PBE gives tetragonal MnFeNi₆ (P4/mmm) a density of electronic states g(E) within roughly 0.2 eV on either side of the Fermi level of 0.664 states/eV per atom, a DOS spin polarization near E_F of -38.88 % and a largest local magnetic moment (spin contribution) of 3.462 μ_B. PET-OMat-S (machine-learned potential) gives Hg2STe (P3m1) a volume per atom of 32 Å³ per atom. PBEsol predicts that trigonal SnSi₇C₈ (P3m1) (+1.2% biaxial strain in the (0001) plane) has an electron effective mass m* of 0.38 m₀. PBE0@PBE gives monoclinic GeSiN₂O (Cc) a computed direct gap E_g,dir of 5.951 eV.